SiHCl3 adsorbed on Ni-terminated δ-Ni2Si(100) (axes b < a < c) precovered with 22.9 Ni per nm², slab cell with a surface area of 1.05 nm² by rev-vdW-DF2 (remark: an adsorbed state may be short-lived; it may split as it lands) => smallest bond length between Cl of the adsorbate and Ni of the surface 2.31 Å, longest intra-adsorbate Cl-Si bond length 2.09 Å, d_Si–H of the adsorbed species 1.48 Å